[r2SCAN+rVV10] substrate-free film of 4 cation layers cut parallel to (0001) from a wurtzite-type AlN crystal (P63mc), 2×2 cell, with 3 × (OH⁻ added on the positive face and H⁺ added on the negative face) per 33 Å² cell (remark: not checked against measurements): bond length averaged over cation layer 1 counting inward from the face toward which the polarization points = 1.967 Å, bond length averaged over cation layer 2 counting inward from the face toward which the polarization points = 1.867 Å, bond length averaged over cation layer 3 counting inward from the face toward which the polarization points = 1.891 Å, bond length averaged over cation layer 4 counting inward from the face toward which the polarization points = 1.876 Å